| formula | space group | theory | net spin moment [μ_B/atom] |
|---|---|---|---|
| VIrAl2 | Fm-3m, #225 | DFT (r2SCAN) | 0.7 |
| LiYbSe2 | P6_3/mmc, #194 | DFT (r2SCAN) | 0.0 |
| Ti3Fe4Ge2Si2 | Immm, #71 | DFT (r2SCAN) | 0.7 |
| Fe2O(CO3)2 | P321, #150 | r²SCAN+U | 0.0 |
| Cu3In2(PO4)4 | P2_1/c, #14 | DFT (r2SCAN) | 0.0 |
| Ba3Lu2OsO9 | P-3m1, #164 | DFT (r2SCAN) | 0.1 |
| MnRhPdZn | F-43m, #216 | DFT (r2SCAN) | 0.0 |
| CoNi5Rh4 | C2/m | DFT (r2SCAN) | 1.0 |
| HgInNpI6 | P312, #149 | r²SCAN+U | 0.4 |
| NbMnFeGa | F-43m | DFT (r2SCAN) | 1.3 |
| Ba2MnZrSe5 | Cmc2_1, #36 | r²SCAN+rVV10 | 0.0 |
| Tl2Y2PaS6 | C2/m | r²SCAN+rVV10 | 0.1 |
| Pu2HBr3 | C2/m, #12 | r²SCAN+U | 2.0 |
| NpH2Br6 | Pnnm | r²SCAN+rVV10 | 0.0 |
| Pa2ICl8 | C2/m, #12 | r²SCAN+rVV10 | 0.1 |
| Cu2MnSnSe2S2 | C2, #5 | DFT (r2SCAN) | 0.0 |
| Pu2Si2O7 | C2/m | DFT (r2SCAN) | 0.0 |
| NaLi2PuCl8 | P-1, #2 | r²SCAN+U | 0.2 |
| RbV2(PO4)3 | C2, #5 | r²SCAN+U | 0.1 |
| RbMnBeAs2 | I-4m2 | DFT (r2SCAN) | 0.8 |
| Cs3Sr2US6 | C2/m | r²SCAN+rVV10 | 0.1 |
| HfNi4Ru | F-43m | DFT (r2SCAN) | 0.4 |
| FeGa5 | I4/mcm, #140 | DFT (r2SCAN) | 0.3 |
| Ruddlesden–Popper Sr4Cr3O10 | - | r²SCAN+U | 0.0 |